When BaInGeF [P4/nmm] (at 300 K) is calculated with r2SCAN+rVV10 (remark: metallic, and in good metals electrons carry most of the heat; the lattice part leaves out scattering by electrons, so may be too high), the κL is 3.2 W/(m K), the κ_lat without phonon-isotope scattering is 3.2 W/(m K), the lattice thermal conductivity including grain-boundary scattering (100 nm grains) is 2.3 W/(m K), the lattice contribution to the thermal diffusivity is 1.9 mm²/s, the heat capacity at constant volume (Cv) is 1.68 MJ/(m³ K) and the mode-heat-capacity-weighted average anharmonic linewidth as a percentage of frequency is 2.2. When Ba3CaRu2O9 [P-3m1] (at 300 K) is calculated with r2SCAN meta-GGA, the lattice contribution to the thermal conductivity parallel to a is 4.3 W/(m K), the κ_lat (b axis) is 4.3 W/(m K) and the phonon thermal conductivity parallel to c is 3.7 W/(m K). When rhombohedral LaBiO₃ [R3̄] (at 300 K) is calculated with r2SCAN meta-GGA, the κL is 2.2 W/(m K), the κ_lat without phonon-isotope scattering is 2.2 W/(m K), the lattice thermal conductivity including grain-boundary scattering (100 nm grains) is 1.8 W/(m K), the lattice contribution to the thermal diffusivity is 1.0 mm²/s, the heat capacity at constant volume (Cv) is 2.08 MJ/(m³ K) and the mode-heat-capacity-weighted average anharmonic linewidth as a percentage of frequency is 5.9. We ran r2SCAN meta-GGA on monoclinic ErNbO₄ (at 600 K) and found that its lattice contribution to the thermal conductivity parallel to a is 3.0 W/(m K), its κ_lat (b axis) is 2.4 W/(m K) and its phonon thermal conductivity parallel to c is 3.0 W/(m K). When beta-Ge3N4 [P63/m] (at 600 K) is calculated with r2SCAN meta-GGA, the κL is 28 W/(m K), the κ_lat without phonon-isotope scattering is 30 W/(m K), the lattice thermal conductivity including grain-boundary scattering (100 nm grains) is 18 W/(m K), the lattice contribution to the thermal diffusivity is 9.6 mm²/s, the heat capacity at constant volume (Cv) is 2.94 MJ/(m³ K) and the mode-heat-capacity-weighted average anharmonic linewidth as a percentage of frequency is 0.56. When monoclinic CrP₂O₈ [C2/c] (at 300 K) is calculated with r2SCAN meta-GGA, the κL is 6.2 W/(m K), the κ_lat without phonon-isotope scattering is 6.2 W/(m K), the lattice thermal conductivity including grain-boundary scattering (100 nm grains) is 4.9 W/(m K), the lattice contribution to the thermal diffusivity is 3.0 mm²/s, the heat capacity at constant volume (Cv) is 2.05 MJ/(m³ K) and the mode-heat-capacity-weighted average anharmonic linewidth as a percentage of frequency is 1.5. We ran r2SCAN meta-GGA on Dy2OS2 [P21/c] (at 300 K) and found that its lattice contribution to the thermal conductivity parallel to a is 3.4 W/(m K), its κ_lat (b axis) is 4.3 W/(m K) and its phonon thermal conductivity parallel to c is 3.7 W/(m K). We ran r2SCAN+U on rhombohedral Sr₃YCoO₆ [R3̄c] (at 600 K) and found that its lattice contribution to the thermal conductivity parallel to a is 3.2 W/(m K), its κ_lat (b axis) is 3.2 W/(m K) and its phonon thermal conductivity parallel to c is 4.9 W/(m K).